With HISS, we obtain for an O vacancy in amorphous InGaZnO4 (cooled at 3 K/ps) (168-atom sample no. 1, Fermi level at the conduction band minimum, against ½O2) (remark: a learned potential made the glass; not checked against measurements; corrected for the glass's own relaxation) a formation energy E^f[X^q] of the lowest-energy site, q = +2 of 3.50 eV.